DFT results

r2SCAN meta-GGA gives monoclinic WTeS (space group C2/m) a theoretical smallest direct gap of 1.225 eV.